DFT results

We ran ωB97X-D3(BJ) on the gas-phase oxidative addition Rh(C2H4)2(acac) + H2 → RhH2(C2H4)2(acac) (acac: acetylacetonate) and found that its Hirshfeld charge on the Rh in the first reactant is 0.36 e, its H-H distance (reacting bond in the second reactant) is 0.76 Å and its H-H Mayer bond order (reacting bond in the second reactant) is 1.00.